Computed values

r²SCAN gives Co substituting for Si at the coincidence interface of C54 TiSi2(001) with Si-terminated 3C-SiC(111) (solute density one per 0.59 nm², 3:7 coincidence cell, 10.7° rotation, SiC strained by 1.6% and 1%, cell setting with a shortest and c longest) (remark: not checked against measurements; an idealized interface, with no sites tried inside the SiC; includes a transfer of charge that parted faces wouldn't have) a free-surface segregation energy from a substitutional site in bulk TiSi2 (negative if bound) (solute on the SiC fracture surface) of -0.39 eV.